DFT results

With ωB97M-V/SMD//B3LYP-D4 with no outer waters, we obtain for the neutral complex [Zn(C7H3NO4)(H2O)4] in water (octahedral, singlet, ligand bound by 1 carboxyl O and 1 ring N; ligand, in any protonation state: dipicolinate) a net atomic charge of zinc from intrinsic atomic orbitals of 1.56 e, an intrinsic atomic orbital charge on the dipicolinate ligand of -1.68 e, a mean IAO fragment charge per aquo ligand of 0.03 e and an intrinsic atomic orbital (IAO) charge of the most positive hydrogen of 0.432 e.